Simulation summary

crystal & symmetry & theory & remark & highest Γ-point phonon frequency [cm^-1] \\
\hline
ordered HgSn$_{0.5}$Ge$_{0.5}$As$_{2}$ & I-4 & PET-OMat-S (machine-learned potential) & without LO-TO splitting & 230 \\
ZnSc$_{4}$Zr & P4/mmm & GGA-PBEsol & without LO-TO splitting & 192 \\